At the r2SCAN+rVV10 level, the reaction Mo(CO)5* + H2 → Mo(CO)4(H2)* + CO on amorphous Si3N4 with 4.3 NH2 and 4.3 NH per nm², carrying the product of Mo(CO)6 → Mo(CO)5* + CO (1.16 nm² cell) (remark: its edge-sharing tetrahedra may be unusually reactive; one patch of a glass that a learned potential made; the slab has a lower form) shows a Mo-H distance of the bond formed in the reaction, in the product geometry of 2.00 angstrom.